Computed values

CoSi2(111) without adsorbates, its outer trilayer consisting of one Co plane between two Si planes, surface Si atom (bonded to 3 Co and 3 Si, and to O of the adsorbate; 0.1 Å below the adsorbate-free surface's top heavy atom) beside intact adsorbed H2O, coverage = 0.91/nm2 by RPBE ΔSCF on r2SCAN+rVV10 geometries (remark: its lab check passed, but had no case like this) -> Si 2p3/2 core-level binding energy (CLBE, Fermi-level reference, aligned to one measured peak) 99.63 eV, Si 2p3/2 relative binding energy (substrate line set to zero) 0.13 eV
Si(100)-p(2×2) (clean, buckled dimers), surface Si atom (bonded to 3 Si, and to Cl of the adsorbate; 0.4 Å below the adsorbate-free surface's top heavy atom; one of 4 alike) beside reacted GeCl4 (split into Cl2Ge (on Si) and 2 × Cl (on Si)), coverage = 0.85/nm2 by PBEsol ΔSCF on r2SCAN+rVV10 geometries (remark: its lab check passed, but had no case like this; other products may be lower) -> Si 2p3/2 core ionization energy (relative to the vacuum level of the surface with no adsorbate, calibrated using one experimental peak) 105.04 eV, Si 2p3/2 relative binding energy (substrate line set to zero) 0.70 eV
silanol-terminated SiO2 (α-cristobalite, (101) face) with 4.9 single ≡Si–OH sites per nm², Si atom (in C4H12N2Si; bonded to 2 N, and to O of the surface) of the adsorbed product of the step O-SiH(NMe2)2* + H → O-Si(NMe2)2* + H2 (earlier: SiH(NMe2)3 binds at O-H and loses NMe2 as HNMe2), coverage = 0.61/nm2 by HSE06 ΔSCF on r2SCAN+rVV10 geometries (remark: its lab check passed, but had no case like this; the product may have lower forms) -> Si 2p3/2 core ionization energy (relative to the vacuum level of the surface with no adsorbate, calibrated using one experimental peak) 107.04 eV, Si 2p3/2 relative binding energy (substrate line set to zero) -1.65 eV
clean (0001) surface of β-Si3N4, surface Si atom (bonded to 3 N, and to Br of the adsorbate; 0.2 Å below the adsorbate-free surface's top heavy atom) beside reacted HBr (split into Br (on Si) and H (on N)), coverage = 0.67/nm2 by r2SCAN ΔSCF on r2SCAN+rVV10 geometries (remark: its lab check passed, but had no case like this; the surface is metastable, as it has a lower form; other products may be lower) -> Si 2p3/2 core ionization energy (relative to the vacuum level of the surface with no adsorbate, calibrated using one experimental peak) 107.60 eV, Si 2p3/2 relative binding energy (substrate line set to zero) 0.79 eV, initial-state Si 2p3/2 chemical shift referenced to the substrate signal 0.77 eV, relaxation contribution to the Si 2p3/2 chemical shift with respect to the substrate peak 0.02 eV
bare NiSi(010), in the setting Pnma, whose b is the shortest axis, surface Si atom (bonded to 4 Ni and Si, and to Al of the adsorbate; 0.1 Å above the adsorbate-free surface's top heavy atom; one of 2 alike) beside reacted AlMeCl2 (split into AlCl2 (on Ni and Si) and CH3 (on Si)), coverage 0.89 per nm² by r2SCAN ΔSCF on r2SCAN+rVV10 geometries (remark: its lab check passed, but had no case like this; the thin slab distorts; the surface is metastable, as it has a lower form; other products may be lower) -> Si 2p3/2 core-level binding energy (CLBE, Fermi-level reference, aligned to one measured peak) 98.66 eV, Si 2p3/2 relative binding energy (substrate line set to zero) -0.91 eV, initial-state Si 2p3/2 chemical shift referenced to the substrate signal -0.75 eV, relaxation contribution to the Si 2p3/2 chemical shift with respect to the substrate peak -0.16 eV